DFT results

cluster of 6 Ru atoms on α-cristobalite SiO<sub>2</sub>(101) terminated by 2.4 OSi(CH3)3 and 2.4 OH groups per square nanometer, lowest form found, unreacted with the surface / PBEsol (remark: the same calculation in r2SCAN+rVV10 missed its lab check; may include a change of the surface itself; an atom lies within the surface; rests on an intact structure that is metastable against reacting with the surface) / cluster binding energy per atom vs. separated adatoms on the surface (positive = bound): 2.85 eV / energy cost of splitting off one atom as an isolated adatom: 3.31 eV / energy required to break up into separate 4- and 2-atom clusters on the surface: 5.79 eV / energy required to break up into separate 3- and 3-atom clusters on the surface: 6.35 eV
a 4-atom Ti cluster on Ag(111), lowest form found, unreacted with the surface / r2SCAN+rVV10 (remark: this method missed its lab check) / cluster binding energy per atom vs. separated adatoms on the surface (positive = bound): 0.80 eV / energy cost of splitting off one atom as an isolated adatom: 0.96 eV / energy per atom above the bulk-metal reference: 1.53 eV / cohesive energy per atom of the adsorbed cluster, including its bonding to the surface, vs. free atoms (positive = bound): 3.34 eV / energy required to break up into separate 2- and 2-atom clusters on the surface: 1.82 eV
2-atom Re cluster on the bare, p(2×2)-reconstructed Si(100) surface with buckled dimers, lowest form found, including any reaction with the surface / HSE06+D3(BJ)//r2SCAN+rVV10 (remark: the same calculation in r2SCAN+rVV10 missed its lab check; an atom lies within the surface; the lowest form lies wholly beneath the top layer; it reacts with the surface, and a lower structure may well be missing; the program warned about an electronic state) / cluster binding energy per atom vs. separated adatoms on the surface (positive = bound): -0.85 eV / cohesive energy per atom of the adsorbed cluster, including its bonding to the surface, vs. free atoms (positive = bound): 6.20 eV
Co_4 on TiN(111) where O fully occupies the sites of the next N layer and one O in three carries H, lowest form found, unreacted with the surface / RPBE (remark: the same calculation in r2SCAN+rVV10 missed its lab check; rests on an intact structure that is metastable against reacting with the surface; an idealized termination) / cluster binding energy per atom vs. separated adatoms on the surface (positive = bound): 1.09 eV / energy cost of splitting off one atom as an isolated adatom: 1.63 eV / energy per atom above the bulk-metal reference: 2.20 eV / cohesive energy per atom of the adsorbed cluster, including its bonding to the surface, vs. free atoms (positive = bound): 2.15 eV / energy required to break up into separate 2- and 2-atom clusters on the surface: 1.89 eV
cluster of 6 tantalum atoms on the otherwise adsorbate-free (110) face of rutile TiO<sub>2</sub>, lowest form found, unreacted with the surface / HSE06+D3(BJ)//r2SCAN+rVV10 (remark: the same calculation in r2SCAN+rVV10 missed its lab check; rests on an intact structure that is metastable against reacting with the surface; the program warned about an electronic state; depends on the slab's thickness) / cluster binding energy per atom vs. separated adatoms on the surface (positive = bound): 1.41 eV / cohesive energy per atom of the adsorbed cluster, including its bonding to the surface, vs. free atoms (positive = bound): 6.54 eV / energy required to break up into separate 4- and 2-atom clusters on the surface: 1.15 eV
2-atom Nb cluster on bare distorted cubic TaN(100), lowest form found, unreacted with the surface / PBEsol (remark: the same calculation in r2SCAN+rVV10 missed its lab check; rests on an intact structure that is metastable against reacting with the surface; a soft, vacancy-free slab, unlike the real crystal) / cluster binding energy per atom vs. separated adatoms on the surface (positive = bound): 1.00 eV / energy cost of splitting off one atom as an isolated adatom: 2.00 eV
a 2-atom Pd cluster on β-Si3N4(10-10) with 4.5 NH2 and 4.5 NH per nm², lowest form found, unreacted with the surface / r2SCAN+rVV10 (remark: this method missed its lab check; may include a change of the surface itself) / cluster binding energy per atom vs. separated adatoms on the surface (positive = bound): 0.25 eV / energy cost of splitting off one atom as an isolated adatom: 0.51 eV
Ir_2 on hydroxylated monoclinic HfO<sub>2</sub>(-111) (2.3 terminal, 2.3 bridging OH per nm²), lowest form found, including any reaction with the surface / rev-vdW-DF2 (remark: the same calculation in r2SCAN+rVV10 missed its lab check; it reacts with the surface, and a lower structure may well be missing) / cluster binding energy per atom vs. separated adatoms on the surface (positive = bound): 0.39 eV
Co2 cluster adsorbed on clean IrO<sub>2</sub>(110), lowest form found, unreacted with the surface / RPBE (remark: the same calculation in r2SCAN+rVV10 missed its lab check; may include a change of the surface itself; the thin slab distorts) / cluster binding energy per atom vs. separated adatoms on the surface (positive = bound): 0.21 eV / energy cost of splitting off one atom as an isolated adatom: 0.43 eV